When ScInO in R-3m is calculated with r2SCAN, the average volume per atom is 18 Å^3/atom.
When Cs4Li2MgHfAs4 in I-42m is calculated with HSE06, the calculated smallest valence-to-conduction band separation at the same k-point is 2.06 eV and the calculated band-gap energy (incl. SOC) is 1.62 eV.
When Li3InSe2Cl2 in P-4m2 is calculated with r2SCAN+rVV10, the G-modulus is 12 GPa and the modulus of elasticity in tension is 33 GPa.
When CaIrSi in Pnma is calculated with r2SCAN, the ΔEf is -0.8 eV atom⁻¹.